Computed values

| Compound | Space group | Case | Theory | Remark | Result | measured |
|---|---|---|---|---|---|---|
| ordered W0.2Mo0.8S0.8Se1.2 | - | nanosheet | hybrid DFT (HSE06) | - | calculated width of the largest electronic gap close to EF 2.058 eV; calculated highest occupied to lowest unoccupied eigenvalue gap 2.058 eV | - |
| ordered GaTe0.375S0.625 | P1, #1 | phosphorus-for-sulfur substitution (PS) (site 4 of 5), 1/10 substitution | HSE06+D3(BJ) | doubtful: it includes the strain energy of another functional's geometry | energy of substitution 1.8 eV | - |
| ordered Cs0.5K0.5O | C2/c, #15 | strontium-for-potassium substitution (SrK), 1/8 substitution | DFT (r2SCAN) | - | net spin magnetic moment per cell 1 Bohr magnetons; highest spin magnetic moment among all atomic sites 0.034 Bohr magnetons | - |
| Co8SiGe3 | Pm | - | DFT (PBEsol) | - | ΔEf -0.3 eV/atom | - |
| CeCu2Si2(100) | I4/mmm, #139 | 4.0-Å-thick slab | DFT (r2SCAN) | - | vacuum work function 3.8 eV | - |
| Y2AuAg3 | P4mm | (110) surface, 7.8 Å film | r2SCAN+SOC | - | near-Fermi-level density of states (DOS, window half-width ≈ 0.2 eV) 0.671 states/eV per atom | - |
| magnesium sesquicarbide (Mg2C3) | C2/m, #12 | (100) face, 4.7-Å-thick slab | hybrid DFT (HSE06) | - | surface energy per unit area 1.3 J m⁻² | - |
| MnCo2Sn | Fm-3m, #225 | - | BEEF-vdW | - | near-Fermi-level density of states (DOS, window half-width ≈ 0.4 eV) 0.416 states/eV per atom; spin polarisation near the Fermi level 51.13 %; highest spin magnetic moment among all atomic sites 3.167 Bohr magnetons | ordered moment 3.6 μB (L2_1, for Mn) |
| ordered K2LiAl0.5Ga0.5P2 | I222, #23 | - | DFT (r2SCAN) | - | volume 23 Å^3/atom | - |
| CaY2ZrO6 | R3, #146 | cadmium-for-yttrium substitution (CdY) (site 2 of 2), 1/8 substitution | SevenNet-0 (machine-learned potential) | - | energy of substitution 6.6 eV | - |
| CdGeN2 | I-42d | (110) surface, 8.6 Å film | vdW-DF-C09 | - | calculated minimum direct band gap 1.050 eV | - |
| HfZrTiS6 | Cm, #8 | - | HLE16 | - | calculated minimum direct band gap 0.763 eV | - |